Calculated properties

the aqueous cleavage of the Si-H bond of SiH(SiH3)2-H (a cluster model of silicon) by water (helped by HF), 3 further explicit waters, etchant at 1 mol/L, associative path
functional: DLPNO-CCSD(T)/CBS//B3LYP-D4 plus ωB97M-V/SMD solvation
remark: this method missed its lab check; the change with temperature is unreliable
decadic logarithm of the Eyring–Polanyi rate per bond in s⁻¹ at 80 °C with etchant at 1 mol dm⁻³: -10.8